According to HSE06, Bi substituting for Sn in Na2CoSnO4 [P2/m] (1 in 4) (remark: doubtful: it includes the strain energy of another functional's geometry) has a substitution energy of 3.30 eV. At the r²SCAN level, W substituting for As in H6AsNO4 [I-42d] (1 in 4) (remark: doubtful: the cell's symmetry or starting geometry may have kept it from a lower structure) shows a substitution energy of -1.49 eV. At the PET-OMat-S (machine-learned potential) level, P substituting for S in Ag2Al2SSe3 [C2] (1 in 4) shows a substitution energy of 1.52 eV. According to MACE-MPA-0 (machine-learned potential), a substitutional Pb impurity at the Li site in GaCd2LiSe4 [No. 82] (site fraction 1/4) has a substitution energy of 2.36 eV. At the r2SCAN+SOC level, a substitutional Ta impurity at the Zr site in GaPtZr4 [No. 97] (site fraction 1/16) (remark: doubtful: it includes the strain energy of another functional's geometry) shows a substitution energy of 0.68 eV. At the PBEsol level, a substitutional Mg impurity at the Fe site (next to 8 Fe) in D03 GaFe3 (site fraction 1/24) shows a substitution energy of 1.31 eV. According to BLYP+D3(BJ), a substitutional Sb impurity at the P site in GaPO2S2 [No. 1] (site fraction 1/6) (remark: doubtful: it includes the strain energy of another functional's geometry) has a substitution energy of 2.94 eV. According to r²SCAN, Hf substituting for Nb in Li3NbO4 [I-43m] (1 in 4) (remark: doubtful) has a substitution energy of 1.30 eV. At the r²SCAN level, a substitutional P impurity at the N site (site 3 of 5) in AlGa5N5As [No. 8] (site fraction 1/15) shows a substitution energy of 1.60 eV. At the SevenNet-0 (machine-learned potential) level, a substitutional Se impurity at the As site (site 3 of 3) in Al7N2As5 [No. 8] (site fraction 1/10) shows a substitution energy of -0.82 eV. At the vdW-DF-cx level, a substitutional Cu impurity at the Zn site in ZnBa2Si3 [No. 69] (site fraction 1/4) (remark: doubtful: it includes the strain energy of another functional's geometry) shows a substitution energy of -0.17 eV. According to HSE06, a substitutional F impurity at the N site in CuPN2 [No. 122] (site fraction 1/16) has a substitution energy of 0.38 eV. At the MACE-MPA-0 (machine-learned potential) level, Cl substituting for P (4-fold site) in Sr2Pd4P3 [I-4m2] (1 in 15) shows a substitution energy of 0.40 eV. At the PBEsol level, a substitutional Ti impurity at the W site (site 1 of 2) in MoW4C5 [No. 187] (site fraction 1/16) shows a substitution energy of 0.19 eV. According to r2SCAN+D3(BJ)-ATM+SOC, a substitutional In impurity at the Sn site (next to 6 S) in Sn5S6Se4 [No. 8] (site fraction 1/10) (remark: doubtful: it includes the strain energy of another functional's geometry) has a substitution energy of 0.53 eV. According to r²SCAN, a substitutional Y impurity at the In site in 3R-silver indium oxide (site fraction 1/7) has a substitution energy of -4.69 eV.